- reaction Ti(N(CH3)2)Cl2* → Ti(N(CH3)2)Cl* + Cl* on Si-terminated C49-TiSi2(021) (axes a < c < b): r2SCAN+rVV10//rev-vdW-DF2 (remark: the same calculation in rev-vdW-DF2 missed its lab check) activation barrier from the adsorbed reactant 0.13 eV
- a free-standing (110) film of 10 cation layers cut from zinc blende (F-43m) ZnO, indexed on a 4.5 × 4.5 × 4.5 Å cell, 2×2 cell, with 3 H2O taken up on each face per 58 Å² cell: r2SCAN+rVV10 (remark: not checked against measurements) change from the bulk in the spacing between cation layers 1 and 2 (counted from the surface, mean of both faces) 9.7 %, change from the bulk in the spacing between cation layers 2 and 3 (counted from the surface, mean of both faces) -3.5 %, change from the bulk in the spacing between cation layers 3 and 4 (counted from the surface, mean of both faces) 1.5 %, change from the bulk in the spacing between cation layers 4 and 5 (counted from the surface, mean of both faces) -1.0 %, change from the bulk in the spacing between cation layers 5 and 6 (counted from the surface, mean of both faces) 0.8 %
- bare W(110) slab, C atom (bonded to 2 H, N and C; one of 3 alike) of intact adsorbed Hf(NEtMe)4, adsorbed at an areal density of 0.67/nm²: RPBE ΔSCF on r2SCAN+rVV10 geometries (remark: its lab check passed, but had no case like this) core-level C 1s binding energy (from the Fermi level, calibrated to one measured line) 285.58 eV
- N vacancy near the interface of SiO2 on Si3N4 (model 2), interface 2, depth 6.3 Å into a-Si3N4, 3 silicon neighbors: HSE (remark: one site in one model; a metastable level; the glass itself may hold the carrier; the defect moves or rebonds away from this site; not converged with the cell's size; this method missed its lab check) vertical level above valence band of amorphous Si3N4 (charge -2 to -3) 4.90 eV, relaxation energy after the vertical transition (charge -2 to -3) 0.94 eV, vertical level above valence band of amorphous Si3N4 (charge -3 to -2) 2.77 eV, relaxation energy after the vertical transition (charge -3 to -2) 1.19 eV, mass-weighted displacement ΔQ between the charge states (-2/-3) 2.1 amu^½ Å
- initially unpassivated GaN(10-10) with chlorine adsorbed to an areal density of 6.1 atoms/nm², removal of one surface atom as GaCl3(g), 0.99 nm² supercell: r2SCAN+rVV10 (remark: not checked against measurements; a rebuilt layer, which a real surface needn't reach; an upper bound) removal energy (at the easiest site found, with any ligands taken from the surface) 3.42 eV
- excess Ag atom in non-crystalline Si4O5N2, total charge -1, EF halfway between the band edges, sample mean over cells with the metal at each cell's lowest-energy site: PBEsol on r2SCAN geometries (remark: not checked against measurements; a learned potential made the glass) solution energy (against bulk Ag) 2.25 eV, solution energy (against a free Ag atom) -0.83 eV
- bare Mo(110) slab, P atom (bonded to 3 O and C) of intact adsorbed BuPO3H2, adsorbed at an areal density of 0.65/nm²: r2SCAN ΔSCF on r2SCAN+rVV10 geometries (remark: its lab check passed, but had no case like this) core-level P 2p3/2 binding energy (from the Fermi level, calibrated to one measured line) 134.44 eV
- Hf0.25Zr0.75O2:Y (Pca2₁, 6.25% cation-site substitution, 1.56% of O sites vacant for charge balance), stress-free boundary conditions, one quasirandom Zr23Hf7Y2O63 simulation cell, whole-cell polarization switching that swaps polar and spacer layers: LDA (remark: the same calculation in r2SCAN+rVV10 missed its lab check; real films switch at far lower fields) intrinsic coercive field from the path's steepest slope (forward) 7.7 MV/cm, intrinsic coercive field from the path's steepest slope (backward) 6.5 MV/cm
- Zn2SnO4 (P4122) with 6.25% of the Zn sites occupied by Ce (1.5×10²¹ cm⁻³), periodically repeated neutral dopants, site with 4 O neighbors and point symmetry 2, r2SCAN lattice constants of the pristine host, no SOC: LAK on r2SCAN geometries (remark: the same calculation in HSE06 missed its lab check) calculated change in the band gap (undoped host with as many electrons in jellium) -0.008 eV, rise of the absorption edge (undoped host with as many electrons in jellium) 1.353 eV, optical effective mass (undoped host with as many electrons in jellium) 0.465 m_e, unscreened plasma energy (undoped host with as many electrons in jellium) 2.14 eV
- 4H-silicon carbide in P6_3mc, No. 186, Sc_Si-Si_C, most stable configuration of each charge state: HSE (remark: not checked against measurements) lowest principal value of the elastic dipole (positive if it expands the crystal) (charge +1, Fermi level at the valence band top) 11.7 eV, middle principal value of the elastic dipole (positive if it expands the crystal) (charge +1, Fermi level at the valence band top) 28.6 eV, highest principal value of the elastic dipole (positive if it expands the crystal) (charge +1, Fermi level at the valence band top) 36.2 eV
- the first intermediate in the aqueous cleavage of the Si-O bond of Si(OH)3-OH by H3PO4, 2 further explicit waters, etchant at 1 mol/L, associative path; at this point: adduct: B3LYP-D4/C-PCM Si-O distance (bond to the leaving group) 1.692 Å
- gaseous (CH2SiCl2)2, name: 1,1,3,3-tetrachloro-1,3-disilacyclobutane: binary-encounter-Bethe (BEB) theory on G0W0 levels//ωB97X-D3(BJ) (remark: not checked against measurements) electron-impact ionization rate coefficient (Maxwellian electrons, kT = 2 eV) 4.1e-16 m³/s, electron-impact ionization rate coefficient (Maxwellian electrons, kT = 3 eV) 4.1e-15 m³/s, electron-impact ionization rate coefficient (Maxwellian electrons, kT = 5 eV) 3.1e-14 m³/s, electron-impact ionization rate coefficient (Maxwellian electrons, kT = 10 eV) 1.7e-13 m³/s
- interstitial hydrogen in amorphous indium hafnium zinc oxide (In:Hf:Zn = 3:1:2), averaged across samples, EF at the CBM, relative to half the H2 energy: HSE06 (relaxed in HSE06) (remark: a learned potential made the glass; not checked against measurements) formation energy at the most stable site (charge +1) -0.84 eV, formation energy at the most stable site (charge -1, counting only the hydride at -1) 0.35 eV
- bare Cu(111) slab, surface Cu atom (bonded to 9 Cu, and to N of the adsorbate; 0.2 Å above the adsorbate-free surface's top heavy atom) beside intact adsorbed SiH2(NEt2)2, adsorbed at an areal density of 0.67/nm²: r2SCAN+rVV10 shortest bond length Cu-Cu 2.50 Å, longest bond length Cu-Cu 2.62 Å, bond length Cu-N (to the adsorbate) 2.24 Å
- unsupported 6-cation-layer ZrO2 (001) slab cleaved from the monoclinic P21/c phase, 2×1 cell, bare, 1 Ba on Zr sites and 1 O vacancy per 54 Å² cell, dopants in the middle layers: r2SCAN+rVV10 (remark: not checked against measurements; the doped film is only metastable; the k-mesh can miss a band edge) ionisation energy (face with the higher vacuum level) 8.07 eV, ionisation energy (face with the lower vacuum level) 7.43 eV, electron affinity (face with the higher vacuum level) 4.34 eV, electron affinity (face with the lower vacuum level) 3.70 eV, calculated band gap (counting any surface states) 3.7 eV
- amorphous In-Ga oxide (In:Ga = 1:2), Ga atom (bonded to 4 O; 2.98 Å from the defect) at an O vacancy holding one H (charge +1; as H on metal; the missing O was bonded to 2 In and 1 Ga; nearest metals Ga at 1.9 Å, In at 2.7 Å, Ga at 3.0 Å, Ga at 3.2 Å and In at 3.2 Å): r²SCAN (remark: not checked against measurements; a learned potential made the glass; without the cell's charged background, about 0.2 eV higher per unit of positive charge; with the core hole its sign may differ) initial-state Ga 1s binding-energy shift (relative to its element's mean in the defect-free film) -0.08 eV, initial-state Ga 1s binding-energy shift (relative to the same atom without the defect) 0.07 eV
- interstitial O near the Si(001)/HfO2 interface, 6.5 Å into the amorphous HfO2 from interface 1, the upper (001) face of Si against HfO2, bonded to 3 Hf + 1 O at charge 0, bonded to 3 Hf at charge -2: r²SCAN (remark: one site in one model; one charge is only metastable; includes a wider rearrangement of the stack; its depth differs with its charge; the same calculation in HSE06 missed its lab check) transition level above valence band of Si (0/-2) -1.26 eV
- bare α-Al2O3(1-102), ordered monolayer of the phosphonic acid C10H6F17O3P (R-PO(OH)2 → RPO3H* + H*, R = 1H,1H,2H,2H-perfluorodecyl, H* on a surface anion), 2.05 molecules per nm², 1 per cell: rev-vdW-DF2 (remark: this kind of calculation missed its lab check) monolayer thickness (from the uncoated surface's top atom to the molecules', not counting H) 10.2 Å
- clean (001)-oriented monoclinic HfO2 surface, C atom (bonded to 3 H and Si; one of 3 alike) of intact adsorbed SiMe3Cl, adsorbed at an areal density of 0.95/nm²: r2SCAN ΔSCF on r2SCAN+rVV10 geometries (remark: not checked against measurements; the surface is metastable, as it has a lower form; at best metastable, as a reacted form is lower; a bond of the surface opens) core-level C 1s binding-energy shift (relative to C bonded to 3 H and Si in gaseous SiMe3Cl) 0.22 eV, initial-state part of the C 1s shift (relative to C bonded to 3 H and Si in gaseous SiMe3Cl) 1.15 eV, final-state (screening) part of the C 1s shift (relative to C bonded to 3 H and Si in gaseous SiMe3Cl) -0.93 eV
- O_i defect in amorphous In-Zn oxide, cation ratio In:Zn = 1:5, charge -2, as an oxide ion, with O bonded to Zn at 1.96 Å, Zn at 2.08 Å, In at 2.15 Å, In at 2.19 Å: r²SCAN (remark: a learned potential made the glass) highest harmonic wavenumber of the defect's atoms, with the host held 525 cm-1, Bader charge of that O -1.29 e
- zinc-blende GaP in F-43m, Ga on P's site, charge 0, spin 1, about C3v symmetry, nucleus: Ga with 4 P at 2.36 to 2.37 Å, 5.96 Å from the atom with the most spin, mean of 6 alike: HSE (remark: the ground state is unsure) net spin on the atom (in its Voronoi cell) 0.017 electrons, net s spin on the atom (in its PAW sphere) 0.003 electrons, net p spin on the atom (in its PAW sphere) 0.012 electrons, net d spin on the atom (in its PAW sphere) 0.004 electrons
- the aqueous cleavage of the Ga-P bond of Ga(OH)2(H2O)-PH2 (a cluster model of GaP) by H3PO4, 2 further explicit waters, etchant at 1 mol/L, a path on which the metal first binds the new group: PBE0-D3(BJ)/SMD//B3LYP-D4 (remark: this method missed its lab check; the change with temperature is unreliable; the metal has fewer neighbors than in many solids, so may react far more easily than its film; the metal may hold too few waters; ωB97M-V's barriers on metals are below measured ones) log10 of the Eyring rate per bond in s⁻¹ (80 °C, 1 mol/L of etchant) 4.9, log10 of the Eyring rate per bond in s⁻¹ (160 °C, 1 mol/L of etchant) 6.3
- the aqueous cleavage of the Si-N bond of Si(OH)F2-NHSiH3 (a cluster model of silicon nitride) by HF with H3PO4, 3 further explicit waters, etchant at 1 mol/L, its parts already together, associative path: PBE0-D3(BJ)/SMD//B3LYP-D4 (remark: this method missed its lab check; ωB97M-V's Si-N barriers are far below those from measured etch rates) Gibbs energy barrier at 25 °C (largest rise from the reactants or any minimum reached first) 37.7 kJ/mol, log10 of the Eyring rate per bond in s⁻¹ (25 °C, 1 mol/L of preassociated etchant) 6.2
- a-InGaZnO (In:Ga:Zn = 1:1:2), O atom (neighbours Zn at 1.83 Å (which has 3 O), Ga at 1.86 Å (4 O), Ga at 1.91 Å (4 O); 3.4 Å from the defect) at an O vacancy (charge +2; the missing O was bonded to 2 In and 2 Zn; nearest metals Zn at 1.8 Å, In at 2.3 Å, In at 2.3 Å, Zn at 2.8 Å and Ga at 3.3 Å): LAK ΔSCF on r2SCAN geometries (remark: not checked against measurements; a learned potential made the glass; without the cell's charged background, about 0.2 eV higher per unit of positive charge) core-level O 1s binding-energy shift (relative to its element's mean in the defect-free film) 0.60 eV
- bare anatase TiO2(101), Cl atom (bonded to Mo, and to Ti of the surface; Cl-Mo 2.43 Å, Cl-surface Ti 2.65 Å) of intact adsorbed MoOCl4, coverage 0.86 per nm²: HSE06 ΔSCF on r2SCAN+rVV10 geometries (remark: not checked against measurements; partly dissociated, with a bond stretched by over 18%; at best metastable, as a reacted form is lower) core-level Cl 2p3/2 binding-energy shift (relative to Cl bonded to Mo in gaseous MoOCl4) -1.64 eV
- non-crystalline Ga-Zn oxide of metal composition Ga:Zn = 2:1, O atom (bonded to 3 Ga; 3.20 Å from the defect) at interstitial H (charge -1; as H on metal; nearest metals Ga at 1.6 Å, Zn at 1.9 Å, Ga at 3.0 Å, Ga at 3.3 Å and Ga at 3.6 Å): LAK on r2SCAN geometries (remark: such values missed their lab check; a learned potential made the glass; usually not the lowest form at this charge; includes a lasting rearrangement of the glass) quadrupole coupling C_Q of ¹⁷O 5.07 MHz
- monoclinic ZrO2 in P21/c, Ir on Zr's site, charge +1, spin 1, about C1 symmetry, nucleus: Zr with 7 O at 2.02 to 2.37 Å, 3.43 Å from the atom with the most spin: r2SCAN on HSE06 geometries (remark: hardly checked against measurements for such a metal; the ground state is unsure; the isotropic part lacks core polarization; in a test radical the isotropic part was over 25% off the all-electron value) axial ⁹¹Zr hyperfine coupling b (A∥ = a + 2b) -0.78 MHz
- near-interface V_Si in the pseudomorphic Si/Si0.75Ge0.25(001) heterostructure, Si0.75Ge0.25 side, 7.6 Å from interface 1, Ge_1Si_3 site, EF at Si0.75Ge0.25 VBM, Si chemical potential from Si: HSE (remark: one site in one model; a broken-symmetry spin state; not checked against measurements) formation energy (charge 0) 3.96 eV
- bare (100)-oriented TiN surface, ordered monolayer of the alcohol C12H26O (R-OH → RO* + ½ H2, R = dodecyl), molecules packed at 3.74 per nm², 1 to a cell: rev-vdW-DF2 (remark: not checked against measurements) reaction energy per molecule (from the uncoated surface and the gas, negative if favourable) -2.23 eV, reaction energy per area (from the uncoated surface and the gas, negative if favourable) -8.3 eV/nm², work function of the uncoated surface 3.20 eV
- Al3Os2 in I4/mmm, No. 139, freestanding 0.22 nm thick membrane with (110) surface orientation, made, 1 monolayer, 300 K, transport along [1-1-1]: RPBE on rescaled r2SCAN geometries (remark: not checked against measurements) ballistic conductance per width 2.29 G₀/nm, ballistic conductance per cross-sectional area 0.799 ×10¹⁵ S/m², ratio to the bulk's ballistic conductance per area 2.67, ratio to the bulk's conductivity (at the same constant relaxation time) 3.44, share of the ballistic conductance in the majority spin channel 54 %
- amorphous SnO2, reaction Sn-O + NH3 → Sn-NH2 + H-O of one molecule with one Sn-O bond, at one 2.12 Å bond picked as typical, with the attacked Sn bonded to 6 O, and the leaving O to 4 Sn at angles of 95°, 100° and 117° to the bond: transition-state theory on r2SCAN+rVV10 (remark: not checked against measurements; a learned potential made the glass; other bonds change too; includes the molecule's move from another atom, where it may react more easily; no tunnelling or back reaction) log10 of the prefactor in s⁻¹ (including the zero-point term, 25 °C) 14.4, log10 of the prefactor in s⁻¹ (including the zero-point term, 400 °C) 13.5, log10 of the prefactor in s⁻¹ (including the zero-point term, 900 °C) 13.3
- Nb2N in P-31m, Sb on Nb's site, rich limits set by the pure elements or spontaneous vacancies, ignoring other compounds: optB86b-vdW on r2SCAN geometries (remark: not checked against measurements) solution energy (Nb-rich, Sb from bulk Sb) 3.76 eV, solution energy (N-rich, Sb from bulk Sb) 2.19 eV